First-principles data

compound & space group & functional & theoretical E_gap [eV] \\
\hline
Li6SnSi2F18 & #143 & evGW0@PBEsol & 11.67 \\
TiTa2Si2 & #127 & optB88-vdW & 0.00 \\